Crystal	Symmetry	System	Functional	V<sub>RPBE</sub> [Å³ per atom]	E<sub>form</sub> (GGA-RPBE) [eV per atom]	RPBE max. site moment [μB]
ScHf	P-6m2, #187	compare: elements	RPBE	23.93	0.016	0.00
Fe5Co4	I4/mmm	compare: elements	RPBE	11.84	-0.061	2.82